| compound | case | theory | remark | result |
|---|---|---|---|---|
| rutile-phase TiO2 | (111) epilayer with -2% strain along both in-plane directions, space group C2/m, axes as in undistorted rutile, ordered a ≤ b | r2SCAN+rVV10 | not checked against measurements | unit-cell dimension a 4.517 Å; unit-cell edge length b 4.517 Å; c lattice parameter 2.958 Å; V_cell/Z 30.17 Å3; maximum deviation of the cell angles from 90° 1.3 ° |
| gas-phase reaction WOBr2 → WBr2 + O | - | a collision-limit estimate on CCSD(T)//PBE0-D3(BJ) with Lindemann falloff | not checked against measurements; a ground state's spin is unsure | log10 of an upper bound on the rate constant in s⁻¹ at 300 °C, in 100 Pa of N2 -52.3 |
| wurtzite Ga0.75Sc0.25N containing 33.3 at.% aluminum relative to total cations | zero external stress, random alloy modelled by one Ga20Al16Sc12N48 SQS | r2SCAN+rVV10 | this method missed its lab check | high-frequency dielectric constant perpendicular to the c axis 5.26; high-frequency dielectric constant parallel to the c axis 5.45 |
| AlMe2Cl adsorbed on α-quartz SiO2(0001) with 9.7 geminal silanols per nm² | coverage 0.70 per nm², intact | HSE06-D3//r2SCAN+rVV10 | the same calculation in r2SCAN+rVV10 missed its lab check; counts from the monomer, though the vapour can be largely dimers | adsorption energy (negative if bound) -1.34 eV |